## amorphous HfO2 on amorphous InGaZnO4, Ga vacancy with added 2 H (charge -1; 4.0 Å into the amorphous InGaZnO4 from the interface; nearest its centre are In at 0.4 Å, O at 2.0 Å and O at 2.1 Å) in a stack
PBEsol on HSE06 geometries results
remark: atoms' shifts narrowly missed their lab check; one small model of the interface; includes a wider rearrangement of the stack; the passivant doesn't stay bonded at the defect
defect-induced In 3d core-level binding-energy shift without final-state effects, for an individual atom 0.4 Å from the defect centre: 0.06 eV
defect-induced O 1s core-level binding-energy shift without final-state effects, for an individual atom 2.0 Å from the defect centre: 0.32 eV
defect-induced O 1s core-level binding-energy shift without final-state effects, for an individual atom 2.1 Å from the defect centre: -0.47 eV
defect-induced ΔE$_B$(O 1s) (initial state, one atom 2.3 Å from the defect center, lower of 2 distinct values there): -0.28 eV
change in O 1s binding energy on introducing the defect (initial-state model, single atom, higher in value of 2 kinds of site 2.3 Å from the defect centre): 1.28 eV
defect-induced Ga 2p core-level binding-energy shift without final-state effects, for an individual atom 3.2 Å from the defect centre: -0.19 eV